DFT results

| compound | case | theory | remark | result |
|---|---|---|---|---|
| Ni atom dissolved interstitially in amorphous CaMgSi2O6 | ensemble mean over amorphous models, lowest-energy site in each | r2SCAN+rVV10 on r2SCAN geometries | not checked against measurements; a learned potential made the glass | double donor level (2+/+) above Ev 2.24 eV; donor level (+/0) above Ev 3.17 eV; acceptor level (0/-) above Ev 3.92 eV |
| HfO2 glass | reaction Hf-O + H2O → Hf-OH + H-O of one molecule with one Hf-O bond, at one representative 2.2 Å Hf–O bond, attacked Hf coordinated by 6 O, leaving O by 4 Hf at 99°, 102° and 105° to that bond | r2SCAN on r2SCAN+rVV10 geometries | barely checked against measurements; a learned potential made the glass; other bonds change too; probably about 0.2 eV too low, to judge by coupled cluster on molecules; the search is unsure in glasses with a metal; includes the molecule's move from another atom, where it may react more easily; the attacked bond doesn't fully break; a higher saddle may lie on the way | activation energy Ea from the lowest-energy pre-reaction state at the bond 3.02 eV |
| antipolar orthorhombic (Pbca) Hf0.5Zr0.5O2 doped with 6.25 cat.% Y, charge-compensated by oxygen vacancies on 1.56% of the O sites | film constrained in plane to the (001) net of the polar phase, biaxially strained by -1%, own lowest-energy orientation, alloy modeled by one Hf15Zr15Y2O63 SQS | r2SCAN+rVV10 | not checked against measurements | relative energy (polar Pca2_1 film = 0) -17.6 meV per formula unit |
| Y–Nb pair (neutral atoms, isolated) | lowest electronic state found, unrestricted calculation | scalar-relativistic Hartree-Fock | unlike r2SCAN's | twice the total spin projection (2S_z) at 0.3 Å 2; twice the total spin projection (2S_z) at 1.3 Å 2; twice the total spin projection (2S_z) at 1.4 Å 2; twice the total spin projection (2S_z) at 1.5 Å 2; twice the total spin projection (2S_z) at 1.6 Å 2; twice the total spin projection (2S_z) at 1.8 Å 2 |
| gas-phase reaction Ru(C2H5)Cp(CO)2 → RuHCp(CO)2 + C2H4 | - | RPBE//PBE0-D3(BJ) | the same calculation in ωB97M-V missed its lab check on main-group barriers; a bond opens before this saddle, over an unknown barrier | activation enthalpy at 298 K (one step) 186.6 kJ mol⁻¹ |
| BH2Cl* dissociation to BH2* + Cl* at the (0001) surface of ruthenium | - | r2SCAN+rVV10//rev-vdW-DF2 | not checked against measurements | reaction energy with each species adsorbed separately -0.53 eV |
| amorphous 10:1:1 indium-gallium-zinc oxide | O atom (bonded to 4 In; 2.53 Å from the defect) at an O vacancy (charge 0; the missing O was bonded to 4 In; nearest metals In at 2.0 Å, In at 2.0 Å, In at 2.5 Å, In at 3.0 Å and Zn at 3.4 Å) | LAK on r2SCAN geometries | such values missed their lab check; a learned potential made the glass; it may ionize in a larger cell | C_Q (e²qQ/h) of ¹⁷O -1.75 MHz |
| Cu3Au-type VIr3 | - | r2SCAN + Boltzmann transport with electron-phonon scattering | this method missed its lab check | intrinsic (phonon-limited) resistivity ρ at 295 K 10.7 micro-ohm cm; electron mean free path λ at 295 K, from the ρλ product and the phonon-limited resistivity 9.98 nm |